TaLuO4 [#36] (ε_[001] = +2%, uniaxial) was studied in TASK, where its directionally averaged hole effective mass (harmonic mean) equals 1.874 mₑ.

Ag4Ga4S6TeSe [P1] was studied in GGA-PBEsol, where its directionally averaged hole effective mass (harmonic mean) equals 0.283 mₑ.

Ca2Si3O8 [#12] was studied in r2SCAN meta-GGA (remark: doubtful), where its directionally averaged hole effective mass (harmonic mean) equals 2.391 mₑ.

HfLu2SrO6 [#148] (biaxially strained by +2% in the (0001) plane, cell otherwise fixed) was studied in HSE06 hybrid DFT (remark: doubtful), where its directionally averaged hole effective mass (harmonic mean) equals 3.244 mₑ.

Within rVV10, C10H4N2S2 [P-1] (+1% biaxial strain in the (010) plane, other dimensions held) is found to have a directionally averaged hole effective mass (harmonic mean) of 1.867 mₑ, a strain-induced change in total energy of 0.241 meV atom⁻¹ and a half-trace of the in-plane stress tensor (compression negative) of 0.302 GPa.

Within LMBJ, S2As2O9 [P21/c] (at 2 GPa) is found to have a directionally averaged hole effective mass (harmonic mean) of 2.406 mₑ.

Within rVV10, C4O2Se4 [#14] is found to have a directionally averaged hole effective mass (harmonic mean) of 2.492 mₑ.

As4Te3S3 [#8] (under biaxial strain of +2.4% in the (001) plane) was studied in r2SCAN+D4, where its directionally averaged hole effective mass (harmonic mean) equals 0.805 mₑ.

Within r2SCAN+D3(BJ), C3H12AlN [#160] (remark: doubtful) is found to have a directionally averaged hole effective mass (harmonic mean) of 3.487 mₑ.

ZnN2O6 [Pa-3] (-0.8% uniaxial strain along [110]) was studied in GGA-PBEsol, where its directionally averaged hole effective mass (harmonic mean) equals 3.422 mₑ, its strain-induced change in total energy equals 0.149 meV atom⁻¹ and its uniaxial stress (tension positive) equals -0.290 GPa.

Ag2MgSiTe4 [#121] was studied in N12, where its directionally averaged hole effective mass (harmonic mean) equals 0.233 mₑ.

Within r2SCAN meta-GGA, Sn3HfO8 [#3] is found to have a directionally averaged hole effective mass (harmonic mean) of 2.412 mₑ.